Calculated properties

Cu<sub>2</sub>TiSe<sub>3</sub> (C2/m, monoclinic) was studied in r²SCAN, where its shear modulus equals 29 GPa and its Young's modulus equals 74 GPa.
Experiment gives SiC (phase not stated) a shear modulus of 170 GPa (ceramic, sintered plate, average of nine points, ultrasonic pulse-echo). Experiment gives SiC (α, P63mc) a Young's modulus of 430 GPa (polycrystal, dynamic resonance). Within r²SCAN+rVV10, 10H-silicon carbide (P3m1, trigonal) is found to have a shear modulus of 202 GPa and a Young's modulus of 469 GPa.
LiZn<sub>2</sub>AlSe<sub>4</sub> (I-42m, tetragonal) was studied in r²SCAN, where its shear modulus equals 25 GPa and its Young's modulus equals 65 GPa.
Within r²SCAN, CaLaCu4 (Imm2) is found to have a shear modulus of 21 GPa and a Young's modulus of 58 GPa.
Within r²SCAN, NiGeSb (P21/c) is found to have a shear modulus of 58 GPa and a Young's modulus of 147 GPa.
Within r²SCAN, Gd(OH)2Cl (P21/m) is found to have a shear modulus of 27 GPa and a Young's modulus of 69 GPa.
Within r²SCAN+rVV10, Bi3SbTe2 (P3m1) is found to have a shear modulus of 21 GPa and a Young's modulus of 52 GPa.
Within r²SCAN, EuYIn (P6<sub>3</sub>/mmc, hexagonal) is found to have a shear modulus of 28 GPa and a Young's modulus of 69 GPa.
Within r²SCAN+rVV10, CaY<sub>2</sub>O<sub>4</sub> (Fd-3m, cubic) is found to have a shear modulus of 49 GPa and a Young's modulus of 129 GPa.
MnPt<sub>11</sub>Ge<sub>24</sub> (P2/m, monoclinic) was studied in GGA-PBEsol, where its shear modulus equals 57 GPa and its Young's modulus equals 149 GPa.
SrSCl (Immm) was studied in r²SCAN, where its shear modulus equals 14 GPa and its Young's modulus equals 37 GPa.
MgAl<sub>2</sub>GeN<sub>4</sub> (I-42m, tetragonal) was studied in r²SCAN, where its shear modulus equals 109 GPa and its Young's modulus equals 275 GPa.
Tl<sub>2</sub>TiO<sub>3</sub> (Pnma, orthorhombic) was studied in r²SCAN+rVV10, where its shear modulus equals 16 GPa and its Young's modulus equals 42 GPa.
Within r²SCAN, NiAs-type cobalt monoantimonide is found to have a shear modulus of 76 GPa and a Young's modulus of 185 GPa.
Within r²SCAN+rVV10, tin(II) hydrogen phosphate (SnHPO<sub>4</sub>) (P2<sub>1</sub>/c, monoclinic) is found to have a shear modulus of 17 GPa and a Young's modulus of 44 GPa.
Within r²SCAN+rVV10, MnMo<sub>7</sub>S<sub>16</sub> (Amm2, orthorhombic) is found to have a shear modulus of 34 GPa and a Young's modulus of 86 GPa.
Within r²SCAN, Ta4Nb5W2 (P-1) is found to have a shear modulus of 51 GPa and a Young's modulus of 141 GPa.
Nb6InBi (Pm-3) was studied in r²SCAN+rVV10, where its shear modulus equals 32 GPa and its Young's modulus equals 90 GPa.
strontium tungstate (SrWO<sub>4</sub>) (P4/nbm, tetragonal) was studied in r²SCAN+rVV10, where its shear modulus equals 38 GPa and its Young's modulus equals 98 GPa.
Within r²SCAN, CeB<sub>2</sub>C (R-3m, rhombohedral) is found to have a shear modulus of 125 GPa and a Young's modulus of 296 GPa.
Rb<sub>2</sub>Ti<sub>2</sub>Se<sub>5</sub> (C2/c, monoclinic) was studied in r²SCAN+rVV10, where its shear modulus equals 16 GPa and its Young's modulus equals 40 GPa.
Within r²SCAN+rVV10, Ti<sub>3</sub>NiZn<sub>2</sub> (P4mm, tetragonal) is found to have a shear modulus of 68 GPa and a Young's modulus of 176 GPa.
Within r²SCAN, ordered ScSe<sub>0.25</sub>S<sub>0.75</sub> (Cmmm, orthorhombic) is found to have a shear modulus of 55 GPa and a Young's modulus of 140 GPa.
YZn<sub>11</sub> (I4<sub>1</sub>/amd, tetragonal) was studied in r²SCAN, where its shear modulus equals 54 GPa and its Young's modulus equals 136 GPa.
Within r²SCAN, YZr4N4 (I4/m) is found to have a shear modulus of 126 GPa and a Young's modulus of 313 GPa.
Nb2Co21B6 (Fm-3m) was studied in r²SCAN, where its shear modulus equals 108 GPa and its Young's modulus equals 282 GPa.
Within r²SCAN+rVV10, Ba<sub>3</sub>Al<sub>2</sub>P<sub>4</sub> (C2/c, monoclinic) is found to have a shear modulus of 23 GPa and a Young's modulus of 59 GPa.
GdMnB<sub>4</sub> (Pbam, orthorhombic) was studied in r²SCAN, where its shear modulus equals 189 GPa and its Young's modulus equals 426 GPa.
VPt8 (I4/mmm) was studied in r²SCAN+rVV10, where its shear modulus equals 95 GPa and its Young's modulus equals 256 GPa.
Fe<sub>2</sub>O(BO<sub>3</sub>) (P2<sub>1</sub>/c, monoclinic) was studied in r²SCAN+U, where its shear modulus equals 57 GPa and its Young's modulus equals 153 GPa.
Within r²SCAN, Ta<sub>2</sub>Rh<sub>5</sub>Ge (Pbam, orthorhombic) is found to have a shear modulus of 97 GPa and a Young's modulus of 259 GPa.
Within r²SCAN, AgCuCdSnSe4 (I-4) is found to have a shear modulus of 17 GPa and a Young's modulus of 46 GPa.